Within CCSD(T)//ωB97X-D3(BJ), the gas-phase dissociative electron attachment e⁻ + Si(SiH3)Cl2 → SiCl2⁻ + SiH3 (remark: not checked against measurements) is found to have a thermochemical onset at 0 K of 0.33 eV. Within transition-state theory on HSE06-D3(BJ)//r2SCAN+rVV10, the reaction O-H* + MoO2Cl2 → O-MoO2Cl* + HCl at a full inhibitor layer of aniline (bound by aniline + OH* → C6H6N* + H2O; 2.7 per nm²), less one molecule per cell, on amorphous MoO3 with an OH density of 4.1 nm⁻², as a model of native Mo oxide (1.46 nm² periodic slab, gas held at 10 Pa) (remark: not checked against measurements; a structure isn't fully relaxed; from a constrained structure, not a true saddle; one patch of a glass that a learned potential made; with estimated vibrations) is found to have a log10(r_net / s⁻¹) per site at 250 °C, competing reactions neglected of 0.2, a log10(r_net / s⁻¹) per site at 400 °C, competing reactions neglected of 0.1 and a log10(r_net / s⁻¹) per site at 550 °C, competing reactions neglected of 0.1. The reaction O-[C3H9Si]* + SiH2(NEt2)2 → O-SiH2(NEt2)* + [C3H9Si]NEt2 (SiH2(NEt2)2 = bis(diethylamino)silane) at a full inhibitor layer of (dimethylamino)trimethylsilane (bound by SiMe3(NMe2) + H* → SiC3H9* + C2H7N; 2.8 per nm²), less one molecule per cell, on a-SiO2 (4.1 OH/nm²) (1.45 nm² periodic slab, gas held at 10 Pa) was studied in transition-state theory on ωB97M-V//r2SCAN+rVV10 (remark: not checked against measurements; from a constrained structure, not a true saddle; one patch of a glass that a learned potential made; the slab has a lower form; with estimated vibrations), where its lg(k/s⁻¹) for the reaction starting from the adsorbed state, 250 °C equals -8.5. Within r2SCAN+rVV10, one CO molecule in amorphous silicon oxycarbide with 9% C and no H (modelled as Si42C10O64) (at one cell's lowest site, centred 3.07 Å from the nearest atom of the undisturbed glass, closest contact C to O 2.94 Å, at rest) (remark: the glass is a bond-switching model; for the intact gas, which may also react with the glass) is found to have a net AIM charge on the molecule of 0.01 e, a length of the intramolecular bond (r_intra) of 1.136 angstrom, a maximum host-atom displacement of 0.04 angstrom and an energy cost of deforming the glass of 0.01 eV. An O atom (bonded to 3 In and 1 Zn; 3.83 Å from the defect) at interstitial H (charge +1; as a hydroxyl; nearest metals In at 2.6 Å, In at 2.6 Å, In at 2.7 Å, In at 3.1 Å and In at 3.3 Å) in amorphous In-Ga-Zn oxide (In:Ga:Zn = 3:1:2) was studied in r²SCAN (remark: not checked against measurements; a learned potential made the glass; without the cell's charged background, about 0.2 eV higher per unit of positive charge; with the core hole its sign may differ), where its initial-state chemical shift of the O 1s binding energy from its mean in the defect-free film equals 0.29 eV and its initial-state O 1s core-level binding energy shift relative to the same atom in the defect-free structure equals 0.03 eV. Within r2SCAN+rVV10, the reaction AcOH → C2H3O2* + H* (by C-H scission; AcOH = acetic acid) on pristine Ru(0001) (simulation cell cross-section 1.01 nm²) is found to have a partial charge of the reacting Ru atom at the transition state from Bader analysis of 0.04 e, a partial charge of the reacting C atom at the transition state from Bader analysis of -0.08 e and a partial charge of the reacting H atom at the transition state from Bader analysis of -0.02 e. a single iodine atom substituted into the iridium lattice 3.8 Å beneath the (100) face was studied in BEEF-vdW on rescaled rev-vdW-DF2 geometries (remark: the same calculation in rev-vdW-DF2 missed its lab check on pure metals; the real surface reconstructs, unlike this one), where its I-for-Ir substitutional energy with μ(I) = E(HI, gas) − ½E(H2, gas) and μ(Ir) = E(solid Ir) per atom equals 4.47 eV. a single Cu adatom on one layer of pseudomorphic Ni on Cu(111) was studied in r2SCAN+rVV10 (remark: not checked against measurements; the added element's arrangement is assumed), where its Ea for hopping along the fast-diffusion direction equals 0.067 eV. Within RPBE//r2SCAN+rVV10, the etch step (*Si)(*SiF)2SiF + MeOH(g) → (*Si)(*SiF)2Si(OCH3) + HF(g) (MeOH replacing F) on Si(110), with one F on each top Si atom (1.25 nm² cell) (remark: r2SCAN+rVV10 missed its lab check on barriers) is found to have an activation energy from the adsorbed state of 1.30 eV, a relative TS energy (separated reactants = 0) of 1.37 eV, a reverse barrier from the adsorbed products of 0.36 eV and an overall barrier height (greatest energy of any state above any preceding one, desorption steps included) of 1.37 eV. Within scalar-relativistic Hartree-Fock, a pair of neutral Ti and Hg atoms in vacuum (lowest-energy state found, with respect to the isolated atoms) (remark: not checked against measurements) is found to have a V(r = 0.7 Å) of 744.6 eV, a V(r = 0.8 Å) of 441.0 eV, a V(r = 0.9 Å) of 272.7 eV, a V(r = 1 Å) of 174.8 eV, a V(r = 1.1 Å) of 114.9 eV and a V(r = 1.2 Å) of 77.20 eV. the reaction Ni(tmeda)Cl2* → NiCl2* + tmeda* on Si-terminated NiSi2(111) (tmeda: tetramethylethylenediamine) was studied in r2SCAN+rVV10//rev-vdW-DF2 (remark: the same calculation in rev-vdW-DF2 missed its lab check; may be bound too weakly, as this method favours another spin; the path may rise further; a lower path, on which other bonds change too, may exist; it probably has a faster way to split; only an estimate, as no saddle converged), where its activation energy from the adsorbed reactant equals 0.93 eV and its transition-state energy relative to the gas-phase reactant equals -0.43 eV. Within rev-vdW-DF2//r2SCAN+rVV10, the reaction [C2H3O2]* + Ru(chd)(CO)3 → [C2H3O2]Ru(chd)(CO)2* + CO (Ru(chd)(CO)3 = tricarbonyl(1,3-cyclohexadiene)ruthenium) at a full inhibitor layer of acetic acid (bound by AcOH + NH2* → C2H3O2* + NH3; 4.3 per nm²), less one molecule per cell, on NH2/NH-terminated amorphous Si3N4 (4.3 NH2/nm², 4.3 NH/nm²) (simulation cell cross-section 1.16 nm²) (remark: not checked against measurements; from a constrained structure, not a true saddle; its edge-sharing tetrahedra may be unusually reactive; one patch of a glass that a learned potential made; the slab has a lower form) is found to have an ETS − E(separated reactants) of 1.21 eV and an activation barrier from the adsorbed state of 1.85 eV. oxygen vacancy (V_O) close to the interface between amorphous SiO2 and amorphous InGaZnO4 (model 2) (layer: amorphous SiO2, distance from interface 2: 4.4 Å, bonded atoms: 2 Si, Fermi level: VBM of a-InGaZnO4, reference: O2 molecules) was studied in r²SCAN (remark: one site in one model; not checked against measurements), where its E^f (q = +2) equals 3.64 eV, its E^f (q = +1) equals 5.46 eV and its E^f (q = 0) equals 5.32 eV. Within r²SCAN, a Zn atom (bonded to 4 O; 3.49 Å from the defect) at an O vacancy holding one H (charge -1; as H on metal; the missing O was bonded to 3 In; nearest metals In at 1.4 Å, In at 2.1 Å, In at 2.3 Å, Zn at 2.9 Å and Zn at 3.3 Å) in amorphous In-Ga-Zn-O (In:Ga:Zn = 4:2:3) (remark: such values missed their lab check; a learned potential made the glass; it may ionize in a larger cell; metals trap two of the electrons, and in HSE06 such forms are almost never as stable as charge +1) is found to have a ⁶⁷Zn NMR quadrupolar coupling parameter C_Q of -29.7 MHz and an asymmetry parameter η of the electric field gradient tensor of 0.27. The band of the antisymmetric N-H stretch of weakly hydrogen-bonded NH2 bonded to Ga (the lower in wavenumber of 2 such; 3 modes per cell) on GaN(0001) with three NH2 and one NH3 per four surface Ga atoms (one adsorbate on each) (supercell cross-section 1.0 nm²) was studied in rev-vdW-DF2 (remark: the slab has an unscreened polarization field), where its average length of the stretching bonds equals 1.027 angstrom. the product complex of the gas-phase ligand exchange TiCl4 + Al(N(CH3)2)3 → Ti(N(CH3)2)Cl3 + Al(N(CH3)2)2Cl (singlet state) was studied in PBE0-D3(BJ)//ωB97X-D3(BJ) (remark: not checked against measurements), where its relative enthalpy at 298 K (vs. separated reactants) equals -204.7 kJ/mol.